First-principles data

Calculations on monoclinic CoRu3Si4 [Pm] with DFT (r2SCAN) yield a D(E) averaged from about 0.2 eV below to about 0.2 eV above EF of 0.547 states/eV per atom, a DOS spin polarization near EF of -25.38 % and a largest local spin magnetic moment μ_spin of 0.917 Bohr magnetons.